Compound; System; Theory; Remark; Length of the new germanium–chlorine bond in the reaction product [angstrom]; Length of the new silicon–chlorine bond in the reaction product [angstrom]
Si₀.₅Ge₀.₅(100)-(2×1):Cl (one Cl per dimer atom); "etch step (*Ge)(*Si)GeCl2 + Cl2(g) → (*Ge)GeCl3 + *SiCl (Cl2 breaking the Ge-Si back bond; once the site has reacted with 1 Cl2), at the Ge that starts bonded to Cl at 2.18, Cl at 2.27, Si at 2.44 and Ge at 2.52 Å, whose 2.44 Å bond breaks, 1.22 nm² cell"; r2SCAN+rVV10; "includes the strain of a crowded layer; one random arrangement of the alloy"; 2.17; 2.10